CaZrPt2As2 (0001) surface [P6_3/mmc, No. 194] by the study of adsorption in HSE06+D4 (starting from r2SCAN's structures) → hydrogen adsorption energy E_ads at the HSE06-D4 level -0.33 eV, sulfur adsorption energy E_ads at the HSE06-D4 level -1.68 eV, HSE06-D4 adsorption energy of H relative to that of S 1.34 eV
BaSn3O4 (10-12) surface [P-62c, No. 190] by the study of adsorption in HSE06+D4 (starting from r2SCAN+rVV10's structures) → hydrogen adsorption energy E_ads at the HSE06-D4 level -0.12 eV
ordered Nb3In0.5Al0.5 (100) surface [Pm-3, No. 200] by the study of adsorption in HSE06+D4 (starting from r2SCAN's structures) → hydrogen adsorption energy E_ads at the HSE06-D4 level -1.18 eV
ScZr4N4 (310) surface [I4/m, No. 87] by the study of adsorption in HSE06+D4 (starting from r2SCAN's structures) → hydrogen adsorption energy E_ads at the HSE06-D4 level -0.77 eV
Hf5Si3N (11-22) surface [P6_3/mcm, No. 193] by the study of adsorption in HSE06+D4 (starting from r2SCAN's structures) → hydrogen adsorption energy E_ads at the HSE06-D4 level -1.32 eV
ordered InAs0.5P0.5 (112) surface [P-4m2, No. 115] by the study of adsorption in HSE06+D4 (starting from r2SCAN+rVV10's structures) → hydrogen adsorption energy E_ads at the HSE06-D4 level 0.26 eV
magnesium indium telluride (110) surface [I-4, No. 82] by the study of adsorption in HSE06+D4 (starting from r2SCAN's structures) → hydrogen adsorption energy E_ads at the HSE06-D4 level 0.51 eV
CuNbO3 (001) surface [C2/m, No. 12], slab: large by the study of adsorption in HSE06+D4 (starting from r2SCAN's structures) → hydrogen adsorption energy E_ads at the HSE06-D4 level -0.08 eV